Calculations on SiH2I2 at the β-Si3N4(0001) surface with F and NH densities of 6.0 and 6.0 per nm² (molecular adsorption, coverage 0.67 nm⁻²) with r²SCAN+rVV10 yield a shortest nonbonded distance from adsorbate I to surface H of 3.12 Å, a largest change in I-Si bond length on adsorption of 0.010 Å and a largest change in Si-H bond length on adsorption of -0.008 Å.